Calculated properties

Within HSE, the hafnium ruthenium silicide HfRu₅Si₄ in No. 123 is found to have a density of states N(E) averaged over approximately EF ± 0.2 eV of 0.221 states/eV per atom.

V4W in I4/m was studied in r2SCAN+SOC, where its V/N equals 13.8 Å^3/atom.

Within PBEsol+DMFT, Pd3O8 in R-3 (on the lattice of Ni3O8) is found to have a largest screened d-shell local moment in the paramagnetic phase of 0.310 Bohr magnetons, a maximum short-time (τ = 0) d-shell moment of 1.166 Bohr magnetons and a quasiparticle mass enhancement of 1.626.

Ge1 Hf2 O8 Si1 in No. 82 was studied in GGA-PBEsol, where its me* equals 1.21 m_0.

Cu1 O6 Sr1 Te1 in No. 149 was studied in HSE, where its largest atomic spin magnetic moment equals 0.688 Bohr magnetons.

Within r²SCAN, Al8 As3 P1 Sb4 in No. 5 (uniaxially strained by -1.5% along [010]) is found to have a maximum distance from Sb to its first-shell neighbors of 2.672 Å and an average transverse strain of 0.498 %.

As3 Ga4 In1 P2 in No. 44 was studied in DFT-LDA (remark: doubtful: it includes the strain energy of another functional's geometry), where its formation enthalpy equals -0.30 eV/atom.

Within HISS, the calcium bismuth oxide Ca₆Bi₂O in No. 225 is found to have a calculated electronic band gap of 0.00 eV.

intermetallic Au₈Zn₂Mg in No. 12 was studied in HSE, where its calculated electronic band gap equals 0.00 eV.

Ge1 Hg1 Se1 in No. 156 was studied in DFT-LDA, where its density of states N(E) averaged over approximately EF ± 0.2 eV equals 0.254 states/eV per atom and its avg. Fermi velocity vF equals 7.640 10⁵ m/s.

Ti3TaC3 in Cmcm (+0.8% biaxial strain in the (010) plane) was studied in mBEEF, where its density of states N(E) averaged over approximately EF ± 0.4 eV equals 0.357 states/eV per atom.

ditantalum boride in No. 140 (+3% strain along [100], no Poisson relaxation) was studied in r²SCAN, where its density of states N(E) averaged over approximately EF ± 0.2 eV equals 0.447 states/eV per atom, its ΔE vs. the undeformed cell equals 18.75 meV atom⁻¹ and its σ (uniaxial, tension positive) equals 14.20 GPa.